First-principles data

- rock-salt PbSe (space group Fm-3m), (110) surface, 13.1 Å film: PBE ionization energy 4.7 eV
- Mg2SnSiN4 (space group I-4), (100) surface, 4.7 Å film: PBE ionization energy 4.2 eV
- Nb2Mo2Se5S (space group Pm): PET-OMat-S (machine-learned potential) transverse speed of sound in a polycrystal 2.301 km/s, elastic Debye temperature 282.0 K
- Cd2As3I (space group C2/c), (001) surface, 7.8 Å film: MACE-MPA-0 (machine-learned potential) surface energy 0.4 J/m2
- (001)-oriented CoAl6 surface (space group No. 12), t_film = 6.3 Å: r2SCAN (remark: doubtful: it includes the strain energy of another functional's geometry) surface energy 1.0 J/m2
- Sc3C2F (space group No. 164), neutral Sc vacancy (6-fold site), 24-atom simulation cell, with respect to the elemental phases: SevenNet-0 (machine-learned potential) defect formation energy 6.5 eV
- Sb4AsTe4Br, free-standing 2D crystal: PBEsol lattice constant a 4.171 Å, lattice constant b 7.221 Å, height between the outermost atoms 7.451 Å
- NbMoS4 (space group No. 51), neutral F interstitial defect, supercell of 24 atoms: optB88-vdW density of states within about 0.4 eV of the Fermi level 0.534 states/eV per atom
- (001)-oriented Pt2GeSi surface (space group No. 4), t_film = 5.4 Å: PET-MAD-S 1.6 (machine-learned potential) (remark: doubtful) surface energy 0.8 J/m2
- (010)-oriented ZrTiSiGe surface (space group No. 11), t_film = 5.6 Å: PBEsol mean distance to the nearest neighbour 2.535 Å, distance between the film's outermost nuclei 4.021 Å, shortest distance between two atoms 2.449 Å
- MoReS4 (space group No. 2): SCAN density of states within about 0.4 eV of the Fermi level 0.389 states/eV per atom
- CaBiS2F, Br substitutional on S (4-fold site) in a sheet, 25% Br-doped: r2SCAN+D3(BJ) (remark: doubtful) work function 6.0 eV